First-principles data

formula, functional, remark, result, experiment
C15 PrPt2(100) contact to stannite-type Ag2ZnSnS4(001), r2SCAN+rVV10 with HSE06 band edges, this method failed a lab check: a barrier's change between two metals on one substrate; 4f levels left out, electron injection barrier 0.259 eV; hole injection barrier 1.07 eV, -
1L PtSe2 in contact with ZrSiTe, r2SCAN+rVV10 with HSE06 band edges, "this method failed a lab check: a barrier's change between two contacts, against spectra", electron injection barrier 0.941 eV; hole injection barrier 0.800 eV, -
I4/mmm In(101) on Cmc21 Si2N2O(010), r2SCAN+rVV10 with HSE06 band edges, this method failed a lab check: a barrier's change between two metals on one substrate, electron injection barrier 4.17 eV; hole injection barrier 2.48 eV, -
Cu/Si(111), r2SCAN with HSE06 band edges, -, electron injection barrier 0.709 eV; hole injection barrier 0.410 eV, "Cu on Si: Schottky barrier for electrons = 0.6 eV (n-type, typical value), Schottky barrier for holes = 0.46 eV ((111) face, p-type, substrate heated during deposition, I-V)"
Bi(0001) on HfO2(100) (polar orthorhombic hafnia structure), r2SCAN+rVV10 with HSE06 band edges, -, electron injection barrier 2.01 eV, -
cubic TiIr3(100) contact to tetragonal PbF4(001), r2SCAN+rVV10 with HSE06 band edges, this method failed a lab check: a barrier's change between two metals on one substrate, electron injection barrier 0.0173 eV; hole injection barrier 3.74 eV, -
Fm-3m NdTe(100) on P63/mmc MoTe2(0001), r2SCAN+rVV10 with HSE06 band edges, this method failed a lab check: a barrier's change between two metals on one substrate; 4f levels left out, electron injection barrier 0.346 eV; hole injection barrier 0.863 eV, -
cubic TiN(100) contact to cubic YN(100), r2SCAN+rVV10 with HSE06 band edges, this method failed a lab check: a barrier's change between two metals on one substrate, electron injection barrier -0.212 eV; hole injection barrier 1.28 eV, -
B1 NdTe(100) contact to tetragonal InGaSb2(001) [zincblende (100)], r2SCAN+rVV10 with HSE06 band edges, this method failed a lab check: a barrier's change between two metals on one substrate; 4f levels left out, electron injection barrier -0.174 eV; hole injection barrier 0.286 eV, -
monoclinic NbTe2(10-1) contact to chalcopyrite AgAlTe2(110), r2SCAN+rVV10 with HSE06 band edges, this method failed a lab check: a barrier's change between two metals on one substrate, electron injection barrier 1.27 eV; hole injection barrier 0.692 eV, -
"face-centered cubic Al(100) contact to monoclinic YTaO4(010), lattice match 3", r2SCAN+rVV10 with HSE06 band edges, this method failed a lab check: a barrier's change between two metals on one substrate, electron injection barrier 0.443 eV; hole injection barrier 5.19 eV, -
Pb(001) coating on anatase-type TiO2(001), r2SCAN+rVV10 with HSE06 band edges, -, electron injection barrier 0.0429 eV, -
trigonal Zr5Te6(10-11) contact to cubic ZnTe(110), r2SCAN+rVV10 with HSE06 band edges, this method failed a lab check: a barrier's change between two metals on one substrate, electron injection barrier 0.652 eV; hole injection barrier 1.38 eV, -
"hexagonal Ti2GaC(0001) contact to hexagonal MoS2(0001), lattice match 2", r2SCAN+rVV10 with HSE06 band edges, this method failed a lab check: a barrier's change between two metals on one substrate, electron injection barrier 0.678 eV; hole injection barrier 0.769 eV, -
hexagonal Ti(0001) contact to orthorhombic SrCaGe(100), r2SCAN+rVV10 with HSE06 band edges, this method failed a lab check: a barrier's change between two metals on one substrate, electron injection barrier 0.0653 eV; hole injection barrier 0.791 eV, -
tetragonal Zr2Ni(110) contact to antifluorite Be2C(111), r2SCAN+rVV10 with HSE06 band edges, this method failed a lab check: a barrier's change between two metals on one substrate, electron injection barrier 1.32 eV; hole injection barrier 0.585 eV, -
cubic YSb(100) contact to cubic ScPdSb(100), r2SCAN+rVV10 with HSE06 band edges, this method failed a lab check: a barrier's change between two metals on one substrate, electron injection barrier 0.545 eV; hole injection barrier -0.145 eV, -
P-3m1 Sc2C(0001) on Pnma GeS(100), r2SCAN+rVV10 with HSE06 band edges, this method failed a lab check: a barrier's change between two metals on one substrate, electron injection barrier 0.522 eV; hole injection barrier 1.17 eV, -
face-centered cubic Au(111) contact to cubic MgTe2(100), r2SCAN+rVV10 with HSE06 band edges, this method failed a lab check: a barrier's change between two metals on one substrate, electron injection barrier 1.02 eV; hole injection barrier 0.720 eV, -
Pm-3m YMg(110) on F-43m GaP(110), r2SCAN+rVV10 with HSE06 band edges, this method failed a lab check: a barrier's change between two metals on one substrate, electron injection barrier 0.958 eV; hole injection barrier 1.25 eV, -
HfC/GaP(001), r2SCAN with HSE06 band edges, this method failed a lab check: a barrier's change between two contacts on one III–V crystal; this method failed a lab check: a barrier's change between two nitrides or other such compounds on Si or Ge, electron injection barrier 0.947 eV; hole injection barrier 1.29 eV, -
YAs/CdS(0001), r2SCAN with HSE06 band edges, this method failed a lab check: a barrier's change between two contacts on one III–V crystal; this method failed a lab check: a barrier's change between two nitrides or other such compounds on Si or Ge, electron injection barrier 0.478 eV; hole injection barrier 1.69 eV, -
"face-centered cubic Th(110) contact to 4H SiC(11-20), lattice match 3", r2SCAN+rVV10 with HSE06 band edges, this method failed a lab check: a barrier's change between two metals on one substrate, electron injection barrier 1.54 eV; hole injection barrier 1.60 eV, -
"hexagonal Ru(10-11) contact to wurtzite-kesterite Ag2ZnSiS4(010), lattice match 2", r2SCAN+rVV10 with HSE06 band edges, this method failed a lab check: a barrier's change between two metals on one substrate, electron injection barrier 1.33 eV; hole injection barrier 1.65 eV, -
P42/mnm MoO2(100) on R-3 MgPdF6(01-12), r2SCAN+rVV10 with HSE06 band edges, this method failed a lab check: a barrier's change between two metals on one substrate, electron injection barrier 1.22 eV; hole injection barrier 3.02 eV, -
cubic ZrN(100) contact to cubic Tl2PtCl6(100), r2SCAN+rVV10 with HSE06 band edges, this method failed a lab check: a barrier's change between two metals on one substrate, electron injection barrier 0.620 eV; hole injection barrier 1.94 eV, -
fcc Ni(111) contact to rhombohedral ZnGeO3(0001), r2SCAN+rVV10 with HSE06 band edges, this method failed a lab check: a barrier's change between two metals on one substrate, electron injection barrier 1.45 eV; hole injection barrier 3.01 eV, -
face-centered cubic Au(100) contact to orthorhombic KAs(001), r2SCAN+rVV10 with HSE06 band edges, this method failed a lab check: a barrier's change between two metals on one substrate, electron injection barrier 0.403 eV; hole injection barrier 0.943 eV, -
orthorhombic Cu2SnTe3(010) contact to hexagonal InN(11-20), r2SCAN+rVV10 with HSE06 band edges, this method failed a lab check: a barrier's change between two metals on one substrate, electron injection barrier -0.713 eV; hole injection barrier 1.40 eV, -
Sb/InAlAs2(110), r2SCAN with HSE06 band edges, this method failed a lab check: a barrier's change between two contacts on one III–V crystal; this method failed a lab check: a barrier's change between two nitrides or other such compounds on Si or Ge, electron injection barrier 0.673 eV; hole injection barrier 0.687 eV, -
hexagonal TiB2(10-12) contact to stannite-type Cu2CdGeTe4(001), r2SCAN+rVV10 with HSE06 band edges, this method failed a lab check: a barrier's change between two metals on one substrate, electron injection barrier 0.331 eV; hole injection barrier 0.195 eV, -
face-centered cubic Rh(110) contact to tetragonal CuGaS2(110), r2SCAN+rVV10 with HSE06 band edges, this method failed a lab check: a barrier's change between two metals on one substrate, electron injection barrier 1.07 eV; hole injection barrier 1.12 eV, -